Calculated properties

According to r2SCAN+D3(BJ), Mo3 S6 Se2 W1 (space group Pmm2) (+3.6% shear, axes [100] and [001]) has a calculated VBM–CBM gap of 0.95 eV.
According to PET-OMat-S (machine-learned potential), Au1 Ni3 Pt1 Zn3 (space group P-4m2) has a bulk elastic modulus of 156 GPa.
At the DFT-LDA level, V4CN3 (space group P3m1) (at 4.5 GPa) shows a calculated VBM–CBM gap of 0.00 eV.
According to SevenNet-0+D3(BJ) (machine-learned potential), S4 Se1 Zn5 (space group Imm2) has a lowest q = 0 optical phonon frequency ν_opt (minus sign if imaginary) of 60.79 cm^-1.